First-principles data

Fr3Cs3H2Cl4 (space group C2/m) by PET-MAD-S 1.6 (machine-learned potential) => bulk modulus 10 GPa
BaSrAg2P2 (space group P-3m1) by PET-MAD-S 1.6 (machine-learned potential) => bulk modulus 56 GPa
Y2HfN3 (space group P-3m1) by PET-OMAD-S (machine-learned potential) => bulk modulus 198 GPa
MgAg2SiS4 (space group I-42m) by hybrid DFT (HSE06) => bulk modulus 61 GPa
KLiBeTe2 (space group P3m1) by vdW-DF3-opt2 => bulk modulus 29 GPa
RbKTe5 (space group Cm) by DFT (PBEsol) => bulk modulus 20 GPa
ordered MgSe0.5Te0.5 (space group R-3m) by PET-MAD-S 1.6 (machine-learned potential) => bulk modulus 55 GPa
BeCdGe2Bi4 (space group I-4) by DFT (PBEsol) => bulk modulus 44 GPa
wurtzite aluminum nitride by PET-OMAD-S (machine-learned potential) => bulk modulus 193 GPa; vs experimental value: bulk modulus 210 GPa (wurtzite, derived from measured elastic constants)
InLaYAl (space group F-43m) by hybrid DFT (HSE06) => bulk modulus 58 GPa
WTaAl6 (space group C2/m) by DFT (PBEsol) => bulk modulus 146 GPa
Sc6CoRu3Ni2 (space group I4mm) by DFT (PBEsol) => bulk modulus 138 GPa
MgCd4Se2Te3 (space group R3m) by PET-OMat-S (machine-learned potential) => bulk modulus 38 GPa
Nb3MoRu2 (space group Cmmm) by PET-MAD-S 1.6 (machine-learned potential) => bulk modulus 190 GPa
CdHg3Sb4As4 (space group R3m) by PET-OMat-S (machine-learned potential) (remark: doubtful: it relaxed to a cell whose proportions differ from the given one's by over 8%) => bulk modulus 17 GPa
K3NaN4F2 (space group Cm) by DFT (PBEsol) => bulk modulus 28 GPa